Computed values

MgO2 [Pa-3]
functional: DFT-r2SCAN
formation enthalpy: -1.9 eV atom⁻¹
experiment: formation enthalpy -148.9 kcal/mol (298 K)